Simulation summary

Ga2Ba3N4 (Pnna, no. 52), temperature: 1000, phases: crystal by r2SCAN meta-GGA => AIMD crystal volume at 1000 K 18.97 A^3/atom